Task: estimate the rev-vdW-DF2 result for HNMe2 adsorbed on bare cubic TaN(100), distorted (adsorbed as the whole molecule, 0.65 per square nanometre) (remark: the thin slab distorts; the surface is metastable, as it has a lower form).
Answer: min. d(N–Ta), adsorbate N to surface Ta 2.35 Å